| formula | space group | system | functional | result |
|---|---|---|---|---|
| Ti₂RuNiGe₂ | Pmn2₁, #31 | In-on-Ge substitution (In_Ge) (next to 1 Ni, 3 Ru and 5 Ti), 1 in 8 | r²SCAN | length of lattice vector a 3.869 Å; b-axis length 6.308 Å; c 7.318 Å; average distance from the dopant site to its 9 nearest neighbors 2.714 Å; change in average atomic volume 2.526 % |
| In₃N₂P | P3m1, #156 | Pb-on-In substitution (Pb_In) (site 3 of 6), 1 in 18 | r²SCAN | length of lattice vector a 3.751 Å; c 18.50 Å; mean distance between the dopant and the closest atom 2.252 Å; change in average atomic volume 1.188 % |
| Zr₂TiPdNi₃As₄ | Pm, #6 | Pt-on-Pd substitution (Pt_Pd), 1 in 4 | r²SCAN | length of lattice vector a 6.402 Å; b-axis length 3.795 Å; c 7.303 Å; average distance from the dopant site to its 10 nearest neighbors 2.773 Å; change in average atomic volume -0.005 % |
| TaZn2Ga4 | I4/mmm | Tl substituting for Ga, 1 in 16 | r²SCAN | length of lattice vector a 5.573 Å; c 7.707 Å; average distance from the dopant site to its 10 nearest neighbors 2.892 Å; change in average atomic volume 2.318 % |
| hcp Ag | P63/mmc | Mn substituting for Ag, 1 in 36 | GGA-PBEsol | length of lattice vector a 2.861 Å; c 4.703 Å; average distance from the dopant site to its 12 nearest neighbors 2.848 Å; change in average atomic volume -0.308 % |
| Sn3Ge2Si3 | P3m1 | - | r²SCAN | length of lattice vector a 4.147 Å; c 13.95 Å |
| rhombohedral lanthanum cobalt manganite | - | In-on-Mn substitution (In_Mn), 1 in 4 | r²SCAN | length of lattice vector a 5.571 Å; c 13.39 Å; average distance from the dopant site to its 6 nearest neighbors 2.112 Å; change in average atomic volume 3.445 % |
| Cd₄Se₃Te | R3m, #160 | - | r²SCAN | length of lattice vector a 4.413 Å; c 43.22 Å |
| hexagonal beta-CuCNS | - | Sn-on-S substitution (Sn_S), 1 in 8 | r²SCAN | length of lattice vector a 3.827 Å; c 11.04 Å; mean distance between the dopant and the closest atom 2.180 Å; change in average atomic volume 3.222 % |
| Ni₄AuGa₃ | P4/mmm, #123 | - | r²SCAN | length of lattice vector a 3.934 Å; c 6.430 Å |
| Ge9Si5 | Imm2 | B substituting for Ge (site 1 of 9), 1 in 18 | GGA-PBEsol | length of lattice vector a 3.901 Å; b-axis length 3.916 Å; c 38.62 Å; average distance from the dopant site to its 4 nearest neighbors 2.101 Å; change in average atomic volume -3.593 % |
| Sr₃Pt₄Al₄ | I4̄2m, #121 | Zn-on-Al substitution (Zn_Al), 1 in 12 | r²SCAN | length of lattice vector a 7.847 Å; c 7.858 Å; average distance from the dopant site to its 7 nearest neighbors 2.717 Å; change in average atomic volume -0.108 % |
| Ti3WAl2 | P4/mmm | Re substituting for W, 1 in 4 | r²SCAN | length of lattice vector a 3.230 Å; c 9.197 Å; average distance from the dopant site to its 14 nearest neighbors 2.892 Å; change in average atomic volume -0.667 % |
| Nb₂FePtSn₂ | Fdd2, #43 | Tl-on-Sn substitution (Tl_Sn), 1 in 8 | r²SCAN | length of lattice vector a 8.687 Å; b-axis length 8.684 Å; c 12.14 Å; average distance from the dopant site to its 10 nearest neighbors 2.915 Å; change in average atomic volume 0.972 % |
| lithium hexachloroniobate (LiNbCl₆) | R3̄, #148 | Ta-on-Nb substitution (Ta_Nb), 1 in 4 | r²SCAN | length of lattice vector a 6.234 Å; c 16.96 Å; average distance from the dopant site to its 6 nearest neighbors 2.359 Å; change in average atomic volume 0.079 % |
| MgCd₂S₂Te | P3m1, #156 | I-on-S substitution (I_S) (next to 1 Cd and 3 Mg), 1 in 18 | r²SCAN | length of lattice vector a 4.305 Å; c 10.55 Å; average distance from the dopant site to its 4 nearest neighbors 3.017 Å; change in average atomic volume 2.099 % |